compound  space group  functional  valence-band separation Ev1 − Ev2 [eV]
K2CaThO4  P2/m  r²SCAN  0.41
strontium aluminum tantalate  P4/mmm  r²SCAN  0.48